First-principles data

NiSi2 (nickel disilicide) [No. 225], Al at an interstitial site by PBEsol on r2SCAN geometries (remark: not checked against measurements; it pushes an atom of Si off its site) => Al defect formation energy (reference: elemental bulk Al) 3.17 eV
Ti2N [P42/mnm], Fe on N's site by r²SCAN (remark: not checked against measurements) => heat of solution of iron (references: bulk Fe, N2) 6.78 eV
AuAl2 (gold dialuminide) [No. 225], phosphorus trapped by the gold vacancy, P next to 8 Al, including the vacancy's formation, P taken from PH3 with release of H2, removed Au referred to the pure element by RPBE on rescaled r2SCAN geometries (remark: not checked against measurements) => solution energy E_sol excluding zero-point energy 1.36 eV, zero-point-corrected dissolution energy (zero-point term from r²SCAN) 1.17 eV
TiC [Fm-3m], In on Ti's site, rich limits set by the pure elements or spontaneous vacancies, ignoring other compounds by RPBE on r2SCAN geometries (remark: not checked against measurements) => solution energy of In under Ti-rich conditions, relative to bulk In 5.61 eV, solution energy of In under C-rich conditions, relative to bulk In 5.11 eV